- MoTiSSe3 in Pm, #6, cell parameters taken from HfTiSSe3: vdW-DF2 density of states within about 0.2 eV of the Fermi level 0.707 states/eV per atom, spin polarisation near the Fermi level 27.22 %, largest spin moment on one atom 1.187 μB
- SnZrMoSe6 in P3m1, #156: r2SCAN+SOC (remark: doubtful: it includes the strain energy of another functional's geometry) energy of formation -0.75 eV per atom